| Compound | Symmetry | Method | Result |
|---|---|---|---|
| IrSc<sub>3</sub>Si<sub>3</sub> | #62 | r2SCAN | average Bader charge of Sc 1.52 e; average Bader charge of Ir -2.18 e; average Bader charge of Si -0.79 e |
| Pd2ScO4 | I41/a | r2SCAN | average Bader charge of Pd 1.02 e; average Bader charge of Sc 2.15 e; average Bader charge of O -1.05 e |
| La6RuGa3 | P21/c | r2SCAN | average Bader charge of La 1.06 e; average Bader charge of Ru -1.81 e; average Bader charge of Ga -1.52 e |
| AuCu<sub>2</sub>Pt | #123 | r2SCAN | average Bader charge of Pt -0.46 e; average Bader charge of Cu 0.39 e; average Bader charge of Au -0.31 e |
| SnPd<sub>3</sub>Sb<sub>2</sub> | #11 | r2SCAN | average Bader charge of Pd -0.45 e; average Bader charge of Sn 0.59 e; average Bader charge of Sb 0.38 e |
| C<sub>8</sub>H<sub>10</sub>CuN<sub>8</sub>O<sub>6</sub> | #2 | r2SCAN+rVV10 | average Bader charge of Cu 1.16 e; average Bader charge of C 0.71 e; average Bader charge of O -0.55 e; average Bader charge of N -0.76 e; average Bader charge of H 0.26 e |
| MnGe<sub>5</sub>Cl<sub>12</sub> | #12 | r2SCAN+U+rVV10 | average Bader charge of Mn 1.45 e; average Bader charge of Ge 1.17 e; average Bader charge of Cl -0.61 e |
| CrIn<sub>2</sub>F<sub>5</sub> | #2 | r2SCAN+U | average Bader charge of In 0.90 e; average Bader charge of Cr 2.06 e; average Bader charge of F -0.77 e |
| YTaFe | P4/nmm | r2SCAN | average Bader charge of Y 1.42 e; average Bader charge of Ta 0.39 e; average Bader charge of Fe -1.80 e |
| AlFe<sub>2</sub>YSr<sub>2</sub>O<sub>7</sub> | #46 | r2SCAN+U | average Bader charge of Sr 1.60 e; average Bader charge of Y 2.20 e; average Bader charge of Fe 1.35 e; average Bader charge of Al 2.55 e; average Bader charge of O -1.52 e |
| YMgAg6 | C2/m | r2SCAN | average Bader charge of Y 1.71 e; average Bader charge of Mg 1.57 e; average Bader charge of Ag -0.55 e |
| La2Ir3AlSi4 | P-4m2 | r2SCAN | average Bader charge of La 1.57 e; average Bader charge of Ir -1.90 e; average Bader charge of Al 1.75 e; average Bader charge of Si 0.20 e |
| L11 AgPd | #166 | r2SCAN | average Bader charge of Pd -0.13 e; average Bader charge of Ag 0.13 e |
| RbCaCoCl5 | C2/c | r2SCAN+U+rVV10 | average Bader charge of Rb 0.88 e; average Bader charge of Ca 1.60 e; average Bader charge of Co 1.25 e; average Bader charge of Cl -0.75 e |
| C6H18O6OsP3S6 | C2/c | r2SCAN+rVV10 | average Bader charge of Os 0.88 e; average Bader charge of H 0.06 e; average Bader charge of C 0.41 e; average Bader charge of P 2.66 e; average Bader charge of O -1.36 e; average Bader charge of S -0.71 e |
| AuLaSr | #63 | r2SCAN | average Bader charge of Sr 1.30 e; average Bader charge of La 0.36 e; average Bader charge of Au -1.66 e |
| ZnRu<sub>2</sub>YLa | #44 | r2SCAN | average Bader charge of La 1.20 e; average Bader charge of Y 1.57 e; average Bader charge of Ru -1.27 e; average Bader charge of Zn -0.22 e |
| RaV2(P2O7)2 | P-1 | r2SCAN+U | average Bader charge of Ra 1.75 e; average Bader charge of V 2.08 e; average Bader charge of P 3.88 e; average Bader charge of O -1.53 e |
| Mg5PdAu2Sn2 | P4/mbm | r2SCAN | average Bader charge of Mg 1.54 e; average Bader charge of Pd -2.56 e; average Bader charge of Au -1.97 e; average Bader charge of Sn -0.60 e |
| GaZn<sub>6</sub>Ag<sub>5</sub> | #71 | r2SCAN | average Bader charge of Ag -0.27 e; average Bader charge of Zn 0.24 e; average Bader charge of Ga -0.08 e |
| AgPd<sub>3</sub>Sr<sub>2</sub> | #166 | r2SCAN | average Bader charge of Sr 1.31 e; average Bader charge of Pd -0.74 e; average Bader charge of Ag -0.40 e |
| Ga<sub>2</sub>RhGe | #63 | r2SCAN | average Bader charge of Rh -0.81 e; average Bader charge of Ga 0.25 e; average Bader charge of Ge 0.31 e |
| PtLiCl<sub>4</sub> | #15 | r2SCAN+rVV10 | average Bader charge of Li 0.91 e; average Bader charge of Pt 0.91 e; average Bader charge of Cl -0.46 e |
| GeMoTe6 | C2/m | r2SCAN+rVV10 | average Bader charge of Ge 0.29 e; average Bader charge of Mo 0.79 e; average Bader charge of Te -0.18 e |
| NiCo<sub>3</sub>Sc<sub>4</sub> | #123 | r2SCAN | average Bader charge of Sc 1.44 e; average Bader charge of Co -1.42 e; average Bader charge of Ni -1.52 e |
| Pt<sub>4</sub>Rh<sub>3</sub>Ru<sub>2</sub> | #12 | r2SCAN | average Bader charge of Ru 0.37 e; average Bader charge of Rh 0.10 e; average Bader charge of Pt -0.26 e |
| Ru<sub>5</sub>Ta<sub>2</sub>TiB<sub>2</sub> | #127 | r2SCAN | average Bader charge of Ti 1.44 e; average Bader charge of Ta 1.45 e; average Bader charge of Ru -0.76 e; average Bader charge of B -0.28 e |
| BaAg9In2 | R-3m | r2SCAN | average Bader charge of Ba 1.29 e; average Bader charge of Ag -0.20 e; average Bader charge of In 0.23 e |
| Sc4Co2Ag | R-3m | r2SCAN | average Bader charge of Sc 1.37 e; average Bader charge of Co -2.02 e; average Bader charge of Ag -1.44 e |
| SrGe<sub>2</sub>Br<sub>6</sub> | #14 | r2SCAN+rVV10 | average Bader charge of Sr 1.59 e; average Bader charge of Ge 1.01 e; average Bader charge of Br -0.60 e |
| Ag<sub>2</sub>BaSbAs | #129 | r2SCAN+rVV10 | average Bader charge of Ba 1.32 e; average Bader charge of Ag -0.14 e; average Bader charge of Sb -0.54 e; average Bader charge of As -0.50 e |
| Mg14NiMnO16 | P4/mmm, No. 123 | r2SCAN+U | average Bader charge of Mg 1.74 e; average Bader charge of Ni 1.24 e; average Bader charge of Mn 1.46 e; average Bader charge of O -1.70 e |